Computed values

We ran r²SCAN+rVV10 on rescaled rev-vdW-DF2 geometries on diffusion of subsurface H toward the Mo(111) surface (least strongly bound atom of the H adlayer (9.7 nm⁻², 5 per cell), from its lowest-energy site within 2.15 Å below the surface to its lowest-energy adsorption site, other adatoms remaining on the surface) (remark: not checked against measurements) and found that its energy barrier for the entire pathway, neglecting zero-point vibrational energy is 0.30 eV.
We ran ωB97M-V//r²SCAN+rVV10 on the etch step (*O)3SiF + HF(g) + NH3(g) → (*O)2SiF2 + *OH + NH3(g) (HF breaking the Si-O back bond, with NH3 as the proton's relay) on α-cristobalite SiO2(101) with 4.9 single silanols per nm² (1.63 nm² cell) (remark: r2SCAN+rVV10 missed its lab check on barriers; a better way to the gas may need less) and found that its max_(i<j) (E_j − E_i) along the reaction path, including desorption is 1.56 eV.
We ran RPBE on rescaled rev-vdW-DF2 geometries on outward diffusion of H at the Mo/Si-terminated tetragonal MoSi2(110) surface (1.9 H atoms/nm², from its most stable site up to 2.15 Å deep to that on the surface) (remark: not checked against measurements) and found that its energy barrier for the entire pathway, neglecting zero-point vibrational energy is 0.18 eV.
We ran BEEF-vdW on rescaled rev-vdW-DF2 geometries on diffusion of subsurface O toward the Cu(100) surface (least strongly bound atom of the O adlayer (5.1 nm⁻², 3 per cell), from its lowest-energy site within 2.15 Å below the surface to its lowest-energy adsorption site, other adatoms remaining on the surface) (remark: not checked against measurements) and found that its energy barrier for the entire pathway, neglecting zero-point vibrational energy is 0.41 eV.
When the reaction O-H* + Ru(EtCp)2 → O-Ru(EtCp)* + EtCpH (first ligand exchange) on hydroxylated (-111) surface of monoclinic HfO₂, bearing 2.3 terminal and 2.3 bridging OH groups per square nanometre (1.31 nm² supercell) is calculated with rev-vdW-DF2//r²SCAN+rVV10 (remark: r2SCAN+rVV10 missed its lab check on barriers; the path ends above the lowest product, and the step's own rise may be far lower; the reference surface relaxed to a lower form), the ΔE‡_overall, largest rise from any state to a subsequent one, desorption step included is 2.72 eV.
We ran r²SCAN+rVV10 on rescaled rev-vdW-DF2 geometries on B out-diffusion at the Si-terminated C49-TiSi₂(021) surface (axes a < c < b, 1.2 B atoms/nm², from its most stable site 2.37 to 4.73 Å deep to that up to 2.37 Å deep) (remark: not checked against measurements; the real surface would probably be partly covered by its own adatoms; a host atom moved far off its site; the saddle leads to a state with a displaced host atom) and found that its energy barrier for the entire pathway, neglecting zero-point vibrational energy is 1.33 eV.
When the etch step *RuO + *Cl → RuOCl(g) (the Ru is an adatom, and takes Cl from the terrace) on Ru(10-10) with 1.1×10¹⁴ Cl/cm² on its terrace (0.92 nm² supercell) is calculated with r²SCAN+rVV10 (remark: not checked against measurements; r2SCAN+rVV10's magnetism here may be an artefact; the open-shell product is less sure; the saddle may be that of another motion), the max_(i<j) (E_j − E_i) along the reaction path, including desorption is 6.54 eV.
We ran r²SCAN+rVV10 on rescaled rev-vdW-DF2 geometries on inward diffusion of F at the Si-terminated PtSi(011) surface (axes b < a < c, 1.3 F atoms/nm², from its most stable site up to 2.37 Å deep to that 2.37 to 4.73 Å deep) (remark: not checked against measurements) and found that its energy barrier for the entire pathway, neglecting zero-point vibrational energy is 2.08 eV.
We ran rev-vdW-DF2//r²SCAN+rVV10 on the reaction O-H* + Ti(OiPr)4 → O-Ti(OiPr)3* + iPrOH (first ligand exchange) on hydroxylated wurtzite ZnO(10-10), with 3.0 terminal OH, 3.0 bridging OH and 3.0 H2O per nm² (1.34 nm² cell) (remark: r2SCAN+rVV10 missed its lab check on barriers; the path ends above the lowest product, and the step's own rise may be far lower) and found that its ΔE‡_overall, largest rise from any state to a subsequent one, desorption step included is 1.29 eV.
When fluorine in-diffusion at Ir(111) (θ = 1.7 F atoms nm⁻², penetration from the preferred surface site to the preferred site 2.15–4.3 Å deep) is calculated with r²SCAN+rVV10 on rescaled rev-vdW-DF2 geometries (remark: not checked against measurements; the saddle leads to a state with a displaced host atom), the energy barrier for the entire pathway, neglecting zero-point vibrational energy is 6.84 eV.
When S diffusion away from the bulk at the Si-terminated IrSi(011) surface (b < a < c, 1.3×10¹⁴ S atoms/cm², outward from the best site 2.15 to 4.3 Å down to the best site in the top 2.15 Å) is calculated with BEEF-vdW on rescaled rev-vdW-DF2 geometries (remark: not checked against measurements; a whole plane shifted sideways, so it may depend on the slab's size), the energy barrier for the entire pathway, neglecting zero-point vibrational energy is 1.38 eV.
We ran HSE06-D3(BJ)//r²SCAN+rVV10 on the etch step *Ta + *OH + HBr(g) → *Ta-Br + H2O(g) (HBr turning OH into H2O) on amorphous Ta₂O₅ slab terminated with OH at an areal density of 4.7 nm⁻² (r(Ta–O) 1.86, 1.90, 1.93, 1.97, 2.16 and 2.17 Å in the initial state, 1.27 nm² cell) (remark: not checked against measurements; a barrierless path may exist; a better way to the gas may need less; a higher saddle may lie on the way; one patch of a glass that a learned potential made; the saddle covers only a later part of the step; the surface is metastable, as it has a lower form) and found that its ΔE_overall (maximum of later-state minus earlier-state energy, incl. desorption) is 0.45 eV.
We ran RPBE//r²SCAN+rVV10 on the reaction O-H* + MgCp2 → O-Mg(C5H5)* + CpH (first ligand exchange) on hydroxylated α-Al₂O₃(0001) (5.1 terminal OH nm⁻², 5.1 bridging OH nm⁻²) (cell area 1.37 nm²) (remark: r2SCAN+rVV10 missed its lab check on barriers; other bonds change too; the path ends above the lowest product, and the step's own rise may be far lower) and found that its effective activation barrier E_eff (maximum height of any state above any preceding state, desorption included) is 1.45 eV.
We ran rev-vdW-DF2 on O migration toward the Al/Ru-terminated (110) face of RuAl from just beneath it (θ_O = 10.5 nm⁻² (8 atoms/cell), least-bound atom, IS: lowest minimum at depth 2.15–4.3 Å, FS: lowest subsurface minimum at depth ≤ 2.15 Å, rest of the adlayer still adsorbed) (remark: not checked against measurements) and found that its energy barrier for the entire pathway, neglecting zero-point vibrational energy is 0.86 eV, its ΔZPE‡ is -0.02 eV and its ν_0(300 °C) is 5.8e+12 s⁻¹.
When the reaction N-H* + RuCp2 → N-Ru(C5H5)* + CpH (first ligand exchange) on β-Si₃N₄(0001), surface coverage 6.0 NH₂ nm⁻² and 6.0 NH nm⁻² (1.50 nm² supercell) is calculated with RPBE//r²SCAN+rVV10 (remark: r2SCAN+rVV10 missed its lab check on barriers; the path ends above the lowest product, and the step's own rise may be far lower), the ΔE‡_overall, largest rise from any state to a subsequent one, desorption step included is 3.53 eV.
We ran ωB97M-V//r²SCAN+rVV10 on the reaction O-In(acac)2* + H2O → O-In(OH)(acac)* + Hacac (co-reactant's ligand exchange; following O-H* + In(acac)3 → O-In(acac)2* + Hacac; the grafted In is bonded to two O of the surface) on amorphous InGaZnO₄ with an areal OH density of 6.9 groups/nm² (1.16 nm² supercell) (remark: r2SCAN+rVV10 missed its lab check on barriers; a higher saddle may lie on the way; one patch of a glass that a learned potential made; the path ends above the lowest product, and the step's own rise may be far lower) and found that its ΔE‡_overall, largest rise from any state to a subsequent one, desorption step included is 2.25 eV.
When the ligand transfer F* + TiCl4 → Cl* + TiFCl3, which hands Cl to a top Mg atom (originally bonded to 5 F) on MgF₂(110) (1.58 nm² supercell) is calculated with rev-vdW-DF2//r²SCAN+rVV10 (remark: r2SCAN+rVV10 missed its lab check on barriers; a higher saddle may lie on the way; no saddle was found; the ligand ends on another atom), the max_(i<j) (E_j − E_i) along the reaction path, including desorption is 1.29 eV.
We ran HSE06-D3(BJ)//r²SCAN+rVV10 on the ligand transfer F* + SiBr4 → Br* + SiFBr3, which hands Br to a top Al atom (originally bonded to 5 F) on α-AlF3(01-12) at its fivefold site (1.92 nm² cell) (remark: r2SCAN+rVV10 missed its lab check on barriers; a more strongly bound state lies off this path; the ligand ends on another atom) and found that its max_(i<j) (E_j − E_i) along the reaction path, including desorption is 0.50 eV.
When the reaction O-H* + Ti(NMe2)4 → O-Ti(NMe2)3* + HNMe2 (first ligand exchange) on monoclinic ZrO₂(001) bearing 7.5 bridging OH per nm² (hydroxylated) (cell area 1.07 nm²) is calculated with HSE06-D3(BJ)//r²SCAN+rVV10 (remark: r2SCAN+rVV10 missed its lab check on barriers; no saddle was found; the barrier from the intact adsorbed state is unknown; the path ends above the lowest product, and the step's own rise may be far lower), the effective activation barrier E_eff (maximum height of any state above any preceding state, desorption included) is 0.29 eV.
We ran BEEF-vdW on rescaled rev-vdW-DF2 geometries on inward diffusion of F at the N-terminated ε-TaN(10-11) surface (4.8 at./nm² of adsorbed F (4 per simulation cell), surface-to-subsurface migration of the weakest-bound atom between its most stable sites, final depth up to 2.15 Å, others as surface spectators) (remark: not checked against measurements; the saddle leads to a state with a displaced host atom) and found that its energy barrier for the entire pathway, neglecting zero-point vibrational energy is 4.30 eV.
We ran RPBE//r²SCAN+rVV10 on the ligand transfer F* + SiI(CH3)3 → I* + SiF(CH3)3, which hands I to a top Li atom (originally bonded to 5 F) on LiF(100) (1.18 nm² supercell) (remark: r2SCAN+rVV10 missed its lab check on barriers; the product has a lower form) and found that its max_(i<j) (E_j − E_i) along the reaction path, including desorption is 1.87 eV.
We ran RPBE on rescaled rev-vdW-DF2 geometries on B diffusion into the Al-terminated NiAl(100) surface (1.5 B nm⁻², initial state: lowest-energy site ≤ 2.15 Å deep, final state: lowest-energy site 2.15–4.3 Å deep) (remark: not checked against measurements; a host atom moved far off its site; metastable, as a structure with a displaced host atom lies lower; run without spin, though it may be magnetic; a lower route may have been missed) and found that its energy barrier for the entire pathway, neglecting zero-point vibrational energy is 0.84 eV.
When the reaction O-H* + O-Ti(OMe)3* → (O)2Ti(OMe)2* + MeOH (later ligand exchange; following O-H* + Ti(OMe)4 → O-Ti(OMe)3* + MeOH; the grafted Ti is bonded to one O and one OH of the surface) on hydroxylated anatase TiO₂(001), OH_t density = 4.7 nm⁻² (t = terminal) (1.28 nm² supercell) is calculated with rev-vdW-DF2//r²SCAN+rVV10 (remark: r2SCAN+rVV10 missed its lab check on barriers; may be largely strain; other bonds change too), the ΔE‡_overall, largest rise from any state to a subsequent one, desorption step included is 1.10 eV.
When outward diffusion of N at the stepped Rh(211) surface (the most weakly bound atom of an adsorbed layer of 9.9 N atoms/nm² (7 per cell), with the others left on the surface, from its most stable site up to 2.15 Å deep to that on the surface) is calculated with BEEF-vdW on rescaled rev-vdW-DF2 geometries (remark: not checked against measurements; a whole plane shifted sideways, so it may depend on the slab's size), the energy barrier for the entire pathway, neglecting zero-point vibrational energy is 0.71 eV.